Simulation summary

formula & functional & shortest bond from adsorbate C to surface Ir [Å] & shortest bond from adsorbate O to surface Ir [Å] & longest C-H bond length within the adsorbate [Å] & longest C-C bond length within the adsorbate [Å] & longest C-O bond length within the adsorbate [Å] \\
\hline
CH₂CC(O)O* on Ir(100) & rev-vdW-DF2 & 2.05 & 2.10 & 1.10 & 1.50 & 1.40 \\